DFT results

Calculations on Co₃Ni₂Ag₃ (space group Cmmm) with EAM (force field) (remark: doubtful: the cell and its end members may not have kept one structure) yield an energy of mixing from Ni5Ag3 and Co5Ag3 in the Cmmm structure of 0.962 meV/atom.
With LDA, we obtain for CoNi₄Ag₃ (space group Cmmm) (remark: doubtful: the cell and its end members may not have kept one structure) an energy of mixing from Ni5Ag3 and Co5Ag3 in the Cmmm structure of -8.515 meV/atom.
With N12, we obtain for Co₄NiAg₃ (space group Cmmm) (remark: doubtful: the cell and its end members may not have kept one structure) an energy of mixing from Ni5Ag3 and Co5Ag3 in the Cmmm structure of 18.94 meV/atom.